Calculated properties

With PET-OMat-S (machine-learned potential), we obtain for YZrCo2 (space group P4/mmm) a formation energy per atom of -0.25 eV atom⁻¹. With r2SCAN+rVV10, we obtain for WCoGe (space group Pnma, no. 62) a formation energy per atom of 0.07 eV atom⁻¹. Calculations on AlGa3Sn4Te4 (space group Pm, no. 6) with rVV10 yield a formation energy per atom of -0.17 eV atom⁻¹. Calculations on CrWCN (space group P3m1, no. 156) with DFT-r2SCAN (remark: doubtful: it includes the strain energy of another functional's geometry) yield a formation energy per atom of -0.24 eV atom⁻¹. With GAM, we obtain for InGa5BAs7 (space group R3m, no. 160) a formation energy per atom of -0.08 eV atom⁻¹. Calculations on Rb4GaI5 (space group I4, no. 79) with DFT-HSE06 yield a formation energy per atom of -1.44 eV atom⁻¹. As measured, Al2S3 (P61) has a formation enthalpy of -172.9 kcal/mol (298 K, combustion microbomb calorimetry). Calculations on Al2S3 (space group R-3c) with WC yield a formation energy per atom of -1.19 eV atom⁻¹. Calculations on Sn4Ge3Si3 (space group Imm2, no. 44) with SevenNet-0 (machine-learned potential) yield a formation energy per atom of 0.09 eV atom⁻¹. Calculations on Ag3Br5 (space group C2/m, no. 12) with DFT-HSE06 (remark: doubtful: it includes the strain energy of another functional's geometry) yield a formation energy per atom of -0.35 eV atom⁻¹. Calculations on MoRh2Zn (space group P4/mmm, no. 123) with DFT-HSE06 (remark: doubtful: it includes the strain energy of another functional's geometry) yield a formation energy per atom of -0.40 eV atom⁻¹. Calculations on MgGdAg (space group P-62m, no. 189) with DFT-r2SCAN (remark: not the ground state; doubtful: it relaxed to a cell whose proportions differ from the given one's by over 8%) yield a formation energy per atom of -0.25 eV atom⁻¹. Calculations on Al3InO6 (space group Cm, no. 8) with DFT-r2SCAN yield a formation energy per atom of -2.92 eV atom⁻¹. Calculations on BaPt2Sb2 (space group C2/m, no. 12) with vdW-DF2 (remark: doubtful: it includes the strain energy of another functional's geometry) yield a formation energy per atom of -0.66 eV atom⁻¹. With MACE-MPA-0+D3(BJ) (machine-learned potential), we obtain for LiH3SO (space group C2/m) a formation energy per atom of -0.94 eV atom⁻¹. Calculations on Ti6Si2C (space group P-62m, no. 189) with MACE-MPA-0 (machine-learned potential) yield a formation energy per atom of -0.63 eV atom⁻¹. With DFT (LDA), we obtain for SrRhAs (space group P2_13, no. 198) (remark: doubtful: it includes the strain energy of another functional's geometry) a formation energy per atom of -0.88 eV atom⁻¹.